Calculated properties

compound & symmetry & method & V/N [A^3/atom] \\
\hline
barium tin phosphide Ba3SnP3 & P21/c, No. 14 & r2SCAN+rVV10 & 31 \\
strontium copper oxide Sr4Cu2O7 & P21/c, No. 14 & r2SCAN+U & 14 \\
HfZr2N & C2221 & r2SCAN+rVV10 & 18 \\
Ca4Al2Si2O11 & C2 & r²SCAN & 11 \\